SiH2(NEt2)2 adsorbed on a free sheet of graphene, coverage 0.77 per nm², intact / r2SCAN+rVV10 / Bader charge on the adsorbate (net, positive for electron loss) 0.00 e / change in work function on adsorption (ΔΦ) -0.06 eV
4H-CSi, Ni interstitial, 4H polytype, charge +2, spin 1, about C3v symmetry, nucleus: Si with 4 C at 1.79 to 1.98 Å and 1 Ni at 2.15 Å, 2.15 Å from the atom with the most spin, mean of 3 alike / r2SCAN on HSE06 geometries / site spin magnetisation (Voronoi-cell integration) 0.014 electrons
acid hydrolysis of the Si–O bond in the SiO2 cluster model Si(OSiH3)2(OCH3)-OSiH3 by aqueous H3O⁺, 3 further explicit waters, etchant at 1 mol/L, associative path / r2SCAN-D4/SMD//B3LYP-D4 (remark: this method missed its lab check; probably too high, as the hydronium must stay beside the bond) / relative Gibbs energy of the pre-reactive complex (25 °C, separated reactants as zero) 29.6 kJ mol⁻¹ / ΔG(separated reactants → TS1) for Si-O formation with 2 H transfers at 25 °C 85.2 kJ mol⁻¹ / G_rel of the 1st intermediate (adduct, T = 25 °C, referenced to separated reactants) 87.7 kJ mol⁻¹ / free energy of intermediate 2 (an adduct) with respect to the isolated reactants at 25 °C 84.2 kJ mol⁻¹ / Gibbs energy at 25 °C of the second transition state, where the silicon–oxygen bond breaks, referenced to infinitely separated reactants 85.9 kJ mol⁻¹ / product-complex free energy at 25 °C, referenced to the free reactants 43.9 kJ mol⁻¹
hydroxylated monoclinic ZrO2(-111), with 4.5 bridging OH per nm², reaction O-H* + Ru(EtCp)2 → O-Ru(EtCp)* + EtCpH (Ru(EtCp)2 = bis(ethylcyclopentadienyl)ruthenium) at a full inhibitor layer of acetylacetone (enol) (bound by Hacac + OH* → C5H7O2* + H2O; 3.0 per nm²), less one molecule per cell,, 1.33 nm² cell, gas at 10 Pa / transition-state theory on r2SCAN+rVV10 (remark: not checked against measurements; no saddle was found; the products lie above the transition state; the reference layer relaxed to a lower form; with estimated vibrations) / log10 of the reaction probability per impingement at T = 250 °C -17.7
gas-phase reaction W(NEtMe)6 → W(NHMe)(NEtMe)5 + C2H4 / PBE0-D3(BJ) (remark: not checked against measurements) / reaction enthalpy at 298 K 75.8 kJ mol⁻¹ / entropy of reaction, ΔS_rxn (T = 298 K, P = 1 bar) 185 J/(mol K)
non-crystalline Si3N4 with 4.3 surface NH2 and 4.3 surface NH per square nanometer, reaction RuO4 → RuO4* (in which the surface's Si-N bond parts) at a full inhibitor layer of methanesulfonic acid (bound by MeSO3H + NH2* → CH3SO3* + NH3; 3.4 per nm²), less one molecule per cell,, 1.16 nm² cell, gas at 10 Pa / transition-state theory on rev-vdW-DF2//r2SCAN+rVV10 (remark: not checked against measurements; a structure isn't fully relaxed; from a constrained structure, not a true saddle; its edge-sharing tetrahedra may be unusually reactive; one patch of a glass that a learned potential made; the final products' energy is unknown; the slab has a lower form; with estimated vibrations) / log10(net TOF / s⁻¹) at 150 °C, without competing reactions -35.3 / log10(net TOF / s⁻¹) at 250 °C, without competing reactions -28.4 / log10(net TOF / s⁻¹) at 350 °C, without competing reactions -23.7
the gas-phase dissociative ionization e⁻ + WOBr2 → WBr2⁺ + O + 2 e⁻ / B2GP-PLYP-D3(BJ)//ωB97X-D3(BJ) (remark: not checked against measurements; a ground state's spin is unsure) / minimum energy thermochemically required for the reaction at 0 K 15.66 eV
gaseous W(CF3)Cl5, name: pentachloro(trifluoromethyl)tungsten / ωB97M-V//ωB97X-D3(BJ) / Cl 3p component of the MO emptied upon vertical ionization 64 % / F 2p component of the MO emptied upon vertical ionization 11 % / C 2p component of the MO emptied upon vertical ionization 9 % / W 5d component of the MO emptied upon vertical ionization 8 % / C 2s component of the MO emptied upon vertical ionization 5 % / rms radius of the orbital vacated by ionization without geometry relaxation 2.0 angstrom
tetragonal (P42/nmc) phase of ZrO2 doped with Y on 12.5% of cation sites, with 3.12% of the O sites vacant for charge compensation, stress-free, one quasi-random Zr28Y4O62 cell / DFT-LDA / average ion-clamped dielectric constant ε_∞ 5.40
cristobalite-like GeSe2 (space group #122), F on the Se site / DD-RSH-CAM (remark: this method missed its lab check on levels) / zero-phonon line energy E_ZPL for capture of an electron by the defect with charge 0 1.40 eV / lattice relaxation energy for electron capture by the 0 charge state 0.70 eV / mean phonon energy of the q → q − 1 electron-capture transition with q = 0 25 meV / Huang–Rhys factor (lower bound) for electron capture in the 0 charge state 28.2 / classical energy barrier to non-radiative electron capture by the defect in charge state 0 0.17 eV / free-to-bound emission peak (radiative electron capture, initial q = 0) 0.70 eV
SiHCl3 on unpassivated, bare Co(0001), coverage 1.19 per nm², intact / r2SCAN+rVV10 (remark: at best metastable, as a reacted form is lower in r2SCAN+rVV10) / Bader charge on the adsorbate (net, positive for electron loss) -0.04 e / change in work function on adsorption (ΔΦ) -0.88 eV / size of the Hirshfeld-partitioned spin moment on the adsorbed species 0.04 μ_B
post-reactive complex for HfF4 + SiH4 → Hf(SiH3)F3 + HF (silylation, gas phase), singlet / ωB97M-V//ωB97X-D3(BJ) (remark: not checked against measurements) / 298 K enthalpy referenced to the isolated reactants 181.5 kJ mol⁻¹
Cu(100) with 1.0×10¹⁴ Cl/cm² on its terrace, etch step *Cu + *Cl → CuCl(g) (the Cu is an adatom, and takes Cl from the terrace), 1.01 nm² cell / transition-state theory on r2SCAN+rVV10 (remark: not checked against measurements; a higher saddle may lie on the way; the products lie above the transition state) / log10 of the barrier-crossing rate constant in s⁻¹ at 25 °C 8.9 / log10 of the barrier-crossing rate constant in s⁻¹ at 250 °C 10.6 / log10 of the barrier-crossing rate constant in s⁻¹ at 600 °C 11.5
WSi2 (space group I4/mmm), free-standing 2.97 nm thick (101) film, 30 atomic layers, both faces Si-terminated and cut 0.99 Å above the next W layer, 300 K, current along [010] / PBEsol on rescaled r2SCAN geometries (remark: not checked against measurements) / Sharvin conductance per unit width 10.7 G₀/nm / Sharvin conductance per unit area 0.279 ×10¹⁵ S/m² / ballistic G/A as a fraction of the bulk value 2.06 / conductivity relative to bulk at the same constant relaxation time 1.27
amorphous GaZnO_x (Ga/Zn = 5/1), Zn atom (bonded to 4 O; to 5 O without the defect; 3.80 Å from the defect) at an O vacancy holding one H (charge +1; as H on metal; the missing O was bonded to 3 Ga; nearest metals Ga at 1.8 Å, Ga at 2.0 Å, Ga at 2.0 Å, Zn at 3.2 Å and Ga at 3.4 Å) / r²SCAN (remark: such values missed their lab check; a learned potential made the glass; includes a lasting rearrangement of the glass) / ⁶⁷Zn quadrupolar coupling constant C_Q 23.8 MHz / electric-field-gradient (EFG) asymmetry η 0.84
PF3/NiSi2(111) adlayer system with Si termination, 1.15 nm² cell / harmonic free energies on rev-vdW-DF2 (remark: not checked against measurements; rough, and ignores reactions) / equilibrium adsorbate coverage at 200 °C, p(PF3) = 10 Pa 0.0 per nm² / equilibrium adsorbate coverage at 300 °C, p(PF3) = 10 Pa 0.0 per nm² / equilibrium adsorbate coverage at 400 °C, p(PF3) = 10 Pa 0.0 per nm²